Within LAK on r²SCAN geometries, the 48 Ga atoms in amorphous phase of In-Ga-Zn-O with 1:4:1 cation stoichiometry (melt-quench model no. 8, without defects) (remark: such values missed their lab check; a learned potential made the glass) is found to have a mean size of the quadrupole coupling C_Q of ⁷¹Ga (over all) of 16.5 MHz, a mean size of the quadrupole coupling C_Q of ⁷¹Ga (over the 30 bonded to 4 O) of 15.8 MHz, a mean size of the quadrupole coupling C_Q of ⁷¹Ga (over the 14 bonded to 5 O) of 16.1 MHz and a mean size of the quadrupole coupling C_Q of ⁷¹Ga (over the 4 bonded to 6 O) of 23.5 MHz.